Computed values

r²SCAN with HSE06 band edges predicts that the Cu interstitial in CN4Si2 (space group Aea2) (remark: a lower state may be missing; less sure for a partly filled d or f shell; the carriers may be the host's own; a charge may not be stable; the host's gap may be too narrow) has a (2−/−) thermodynamic transition level above the valence band edge of 4.73 eV and a (2−/−) thermodynamic transition level below the conduction band edge of 1.05 eV.
HSE predicts that the O interstitial in MgSe8Zn7 (space group F-43m) (alloy with ordered site occupancies) (remark: a lower state may be missing; the host's gap may be too narrow; this method missed its lab check) has a (2−/0) thermodynamic transition level above the valence band edge of 1.73 eV and a (2−/0) thermodynamic transition level below the conduction band edge of 0.77 eV.
G0W0 from r²SCAN + r²SCAN relaxation energies predicts that Pd on Ti's site in tetragonal PbTiO3 (space group P4mm) (remark: less sure for a partly filled d or f shell; the host's gap is unsure; not converged with the cell's size; not checked against measurements) has an acceptor ionization energy (−/0) of 1.32 eV and a (2−/−) thermodynamic transition level above the valence band edge of 1.55 eV.
DD-r²SCAN predicts that Cd on the In site in bixbyite In2O3 (at the In site with 6 O neighbors (average distance 2.19 Å), spin moment 1 μB in the 0 charge state and 0 μB in the -1 charge state) has an acceptor ionization energy (−/0) of 1.25 eV and a (−/0) thermodynamic transition level below the conduction band edge of 2.27 eV.
DD-r²SCAN predicts that F on O's site next to Ge on Zr's site in monoclinic ZrO2 (space group P21/c) (in its lowest form at each charge) (remark: not checked against measurements) has a (−/+) thermodynamic transition level above the valence band edge of 4.04 eV, a pressure coefficient of the (+1/-1) transition level relative to the valence band maximum of 34 meV/GPa and a pressure coefficient of the (+1/-1) transition level relative to the conduction band, as depth below the CBM of -32 meV/GPa.
r²SCAN with HSE06 band edges gives vanadium on the Sr site in cubic O3SrTi (space group Pm-3m) (remark: less sure for a partly filled d or f shell; a charge may not be stable; the host's gap is unsure; this method missed its lab check) a (2+/3+) thermodynamic transition level above the valence band edge of 1.76 eV, a (2+/3+) thermodynamic transition level below the conduction band edge of 1.57 eV, a (+/2+) thermodynamic transition level above the valence band edge of 1.95 eV and a (+/2+) thermodynamic transition level below the conduction band edge of 1.38 eV.
HSEsol predicts that La on Hf's site next to Y on Hf's site in HfSiO4 (space group I41/amd) (in its lowest form at each charge) (remark: not checked against measurements) has an acceptor ionization energy (−/0) of 0.47 eV, a pressure coefficient of the (0/-1) transition level relative to the valence band maximum of -3 meV/GPa and a pressure coefficient of the (0/-1) transition level relative to the conduction band, as depth below the CBM of 26 meV/GPa.
DD-r²SCAN predicts that Sr on La's site in rhombohedral LaAlO3 (space group R-3c) (net spin 2 μB at charge +1 and 1 μB at charge 0) has a (0/+) thermodynamic transition level above the valence band edge of 0.53 eV and a donor ionization energy (0/+) of 5.72 eV.
DD-r²SCAN gives Hf on Si's site next to Hf on Si's site in α-quartz SiO2 (space group P3221) (in its lowest form at each charge) (remark: the pair may not be bound; not checked against measurements) an acceptor ionization energy (−/0) of 8.85 eV, a pressure coefficient of the (0/-1) transition level relative to the valence band maximum of 50 meV/GPa and a pressure coefficient of the (0/-1) transition level relative to the conduction band, as depth below the CBM of 79 meV/GPa.
G0W0 from r²SCAN + r²SCAN relaxation energies predicts that Re on the Li site in ferroelectric LiNbO3 (space group R3c) (remark: spin-orbit coupling matters here, and is left out; less sure for a partly filled d or f shell; an unsure finite-size correction; the host's gap is unsure; not converged with the cell's size; not checked against measurements) has a (5+/6+) thermodynamic transition level above the valence band edge of 1.95 eV.
r²SCAN predicts that interstitial Ti in amorphous Si2N2O (cell average, taking the minimum-energy configuration from each cell) (remark: not checked against measurements; a learned potential made the glass; the guest binds to a flaw of the glass in some cells) has a (+/2+) thermodynamic transition level above the valence band edge of 0.82 eV and a (0/+) thermodynamic transition level above the valence band edge of 2.23 eV.
r²SCAN with HSE06 band edges predicts that Fe on the Al site in AlInP2 (space group P-4m2) (remark: less sure for a partly filled d or f shell; a charge may not be stable; this method missed its lab check) has a (2−/−) thermodynamic transition level above the valence band edge of 2.17 eV and a (2−/−) thermodynamic transition level below the conduction band edge of 0.10 eV.
HISS gives Au on the Ge site in argutite (GeO2) (total spin moment of 1 μB in the 0 charge state and 2 μB in the -1 charge state) (remark: this method missed its lab check) an acceptor ionization energy (−/0) of 3.14 eV and a (−/0) thermodynamic transition level below the conduction band edge of 1.90 eV.
HSE gives B on the Si site paired with C on the Si site in beta-N4Si3 (total spin moment of 1 μB in the -2 charge state and 0 μB in the -3 charge state) (remark: the pair isn't bound at some charges) a (3−/2−) thermodynamic transition level above the valence band edge of 4.77 eV and a (3−/2−) thermodynamic transition level below the conduction band edge of 0.99 eV.
HSE predicts that Sn on Si's site next to interstitial Ni in diamond cubic Si (space group Fd-3m) (net spin 1 μB at charge +1 and 0 μB at charge 0) (remark: the pair isn't bound at some charges) has a (0/+) thermodynamic transition level above the valence band edge of 0.16 eV and a donor ionization energy (0/+) of 0.98 eV.
G0W0 from r²SCAN + r²SCAN relaxation energies predicts that Ce on the Ga site in Al7GaN8 (space group Cm) (alloy with ordered site occupancies) (remark: less sure for a partly filled d or f shell; the host's gap may be too narrow; a doubtful quasiparticle; not converged with the cell's size; not checked against measurements) has a (0/+) thermodynamic transition level above the valence band edge of 2.86 eV.
r²SCAN predicts that the O vacancy in B1 MgO (total spin moment of 0 μB in the +2 charge state and 1 μB in the +1 charge state) (remark: this method missed its lab check) has a (+/2+) thermodynamic transition level above the valence band edge of 1.77 eV and a (+/2+) thermodynamic transition level below the conduction band edge of 3.92 eV.
DD-r²SCAN gives Al on the Si site paired with Cl on the C site in 4H-CSi (space group P63mc) (charge-state-specific ground-state geometry) (remark: its two charges lie on unlike sites or axes; not checked against measurements) a (+/2+) thermodynamic transition level above the valence band edge of 2.24 eV, a pressure coefficient of the (+2/+1) transition level relative to the valence band maximum of 8 meV/GPa and a pressure coefficient of the (+2/+1) transition level relative to the conduction band, as depth below the CBM of -5 meV/GPa.
r²SCAN with HSE06 band edges gives Ru on Ba's site in rhombohedral BaTiO3 (space group R3m) (remark: not converged with the cell's size; less sure for a partly filled d or f shell; the host's gap is unsure) an acceptor ionization energy (−/0) of 3.21 eV and a (−/0) thermodynamic transition level below the conduction band edge of 0.75 eV.
DD-RSH-CAM gives Se on O's site in Aurivillius-phase SrBi2Ta2O9 (space group Cmc21) (on the 8b site with 1 Ta neighbours at a mean 1.89 Å) (remark: an unsure finite-size correction) a (0/6+) thermodynamic transition level above the valence band edge of 2.58 eV and a (0/6+) thermodynamic transition level below the conduction band edge of 1.85 eV.
G0W0 from r²SCAN + r²SCAN relaxation energies gives W on Zr's site in HfZrO4 (space group P-1) (an ordered alloy) (remark: spin-orbit coupling matters here, and is left out; less sure for a partly filled d or f shell; a charge may not be stable; an unsure finite-size correction; the carriers may be the host's own; the host's gap may be too narrow; not converged with the cell's size; not checked against measurements) a (4−/3−) thermodynamic transition level above the valence band edge of 5.44 eV.
dielectric-dependent range-separated hybrid r²SCAN gives an interstitial Mo atom located within the sheet of suspended monolayer MoSi2N4 (remark: the same atoms are lower as another defect; such values missed their lab check) a (0/+) thermodynamic transition level above the valence band edge of 0.98 eV, a donor ionization energy (0/+) of 1.87 eV and a vacuum-referenced (+1/0) charge transition level of -5.04 eV.
G0W0 from r²SCAN + r²SCAN+rVV10 relaxation energies gives I on Sb's site in AlSb (space group F-43m) (remark: spin-orbit coupling matters here, and is left out; not converged with the cell's size; not checked against measurements) a (0/2+) thermodynamic transition level above the valence band edge of 1.26 eV.
DD-r²SCAN predicts that Be on the Ga site paired with Be on the Ga site in wurtzite GaN (space group P63mc) (charge-state-specific ground-state geometry) (remark: the pair may not be bound; not checked against measurements) has a (2−/−) thermodynamic transition level above the valence band edge of 1.50 eV, a pressure coefficient of the (-1/-2) transition level relative to the valence band maximum of -16 meV/GPa and a pressure coefficient of the (-1/-2) transition level relative to the conduction band, as depth below the CBM of 53 meV/GPa.
HSE predicts that an interstitial Ti atom located within the sheet of suspended monolayer TiS3 (remark: the same atoms are lower as another defect; such values missed their lab check) has a (0/+) thermodynamic transition level above the valence band edge of 0.58 eV, a donor ionization energy (0/+) of 0.51 eV and a vacuum-referenced (+1/0) charge transition level of -5.18 eV.
HSE gives K on the Al site in 2H-AlN (remark: the host's gap may be too narrow) a (+/2+) thermodynamic transition level above the valence band edge of 0.53 eV, a (+/2+) thermodynamic transition level below the conduction band edge of 5.07 eV, a (0/+) thermodynamic transition level above the valence band edge of 1.14 eV, a donor ionization energy (0/+) of 4.46 eV, an acceptor ionization energy (−/0) of 1.68 eV and a (−/0) thermodynamic transition level below the conduction band edge of 3.91 eV.
r²SCAN+rVV10 gives the Ni adatom on freestanding monolayer 2H-MoS2 under 2% biaxial tensile strain (remark: such values missed their lab check) a (0/+) thermodynamic transition level above the valence band edge of -0.13 eV, a donor ionization energy (0/+) of 1.43 eV and a vacuum-referenced (+1/0) charge transition level of -6.15 eV.
DD-r²SCAN gives C on the Al site in α-Al2O3 (space group R-3c) (total spin moment of 1 μB in the 0 charge state and 0 μB in the -1 charge state) (remark: it has rearranged away from the named sites) an acceptor ionization energy (−/0) of 6.25 eV and a (−/0) thermodynamic transition level below the conduction band edge of 3.89 eV.
DD-r²SCAN predicts that O on the As site in zinc-blende AsGa (space group F-43m) (total spin moment of 1 μB in the 0 charge state and 0 μB in the -1 charge state) (remark: one charge is never the lowest (negative U)) has an acceptor ionization energy (−/0) of 0.91 eV and a (−/0) thermodynamic transition level below the conduction band edge of 0.44 eV. Experimentally, AsGa (F-43m) has a defect level below the conduction band of 825 meV (for O, deep acceptor, O on As site (EL-0)).
DD-r²SCAN gives C on the Si site paired with the H interstitial in zinc-blende GeSi (space group F-43m) (ordered alloy, total magnetic moment 0 μB for q = +1 and 1 μB for q = 0) (remark: the same atoms are lower as another defect) a (0/+) thermodynamic transition level above the valence band edge of 0.08 eV and a donor ionization energy (0/+) of 1.02 eV.
HSE predicts that Mg on the Hf site paired with the H interstitial in monoclinic HfO2 (space group P21/c) (total magnetic moment 1 μB for q = -2 and 0 μB for q = -3, metastable configuration at q = -2) (remark: one charge is never the lowest (negative U); the pair isn't bound at some charges) has a (3−/2−) thermodynamic transition level above the valence band edge of 3.34 eV and a (3−/2−) thermodynamic transition level below the conduction band edge of 2.38 eV.
HSE06 + a hydrogenic model with r²SCAN's band mass predicts that K on Ge's site in Ge4Se3S (space group P-1) (an ordered alloy, on the 2i site with 1 S + 2 Se neighbours at a mean 2.53 Å) (remark: not checked against measurements) has an acceptor ionization energy (−/0) of 0.04 eV and a (−/0) thermodynamic transition level below the conduction band edge of 1.42 eV.